{"formula": "Σ3(111) Ir grain boundary co-doped with H (interstitial site 1) and Si (spacious and tight substitutional sites) in a 2-fold cell", "xc": "PET-MAD (a learned potential)", "segregation energy per point defect [eV]": -0.254, "grain boundary energy (GBE) [J/m^2]": -0.855, "excess volume per unit grain boundary area [Å]": 1.95}
{"formula": "W Σ7(123) GB with interstitial O at site 3", "xc": "PET-MAD (a learned potential)", "segregation energy per point defect [eV]": -3.11, "excess volume per unit grain boundary area [Å]": 0.613}
{"formula": "Σ7(123) grain boundary in W with O in hole 1 and Si for its tight atom", "xc": "PET-MAD (a learned potential)", "segregation energy per point defect [eV]": -1.74, "excess volume per unit grain boundary area [Å]": 1.14}
{"formula": "(20-23) grain boundary in Ru with C in hole 1 and C in hole 3 and S for its roomy atom and its tight atom taken out", "xc": "PET-MAD (a learned potential)", "segregation energy per point defect [eV]": -0.893, "grain boundary energy (GBE) [J/m^2]": 0.824, "excess volume per unit grain boundary area [Å]": 1.09}